| Compound | Space group | Case | Theory | ⁷Li A-tensor eigenvalue with the smallest absolute value [MHz] | ⁷Li principal hyperfine coupling constant of intermediate magnitude [MHz] | ⁷Li principal hyperfine coupling constant of largest magnitude [MHz] |
|---|---|---|---|---|---|---|
| wurtzite ZnO | P6$_3$mc, no. 186 | Li$_{\mathrm{Zn}}$-Va$_{\mathrm{Zn}}$, charge -1, spin 1, about C1 symmetry, nucleus: Li with 4 O at 1.92 to 1.99 Å, part of the defect, 1.99 Å from the atom with the most spin | HSE06 | 1.44 | -2.51 | -3.33 |